Sc₂ZrAs (space group Cmcm) / r2SCAN meta-GGA / volume 21.0 Å³/atom